alpha-quartz SiO2 (P3221) by rev-vdW-DF2 => ΔE(C2/c − this structure) 0.002 eV per atom, ΔE(P3121 − this structure) 0.000 eV per atom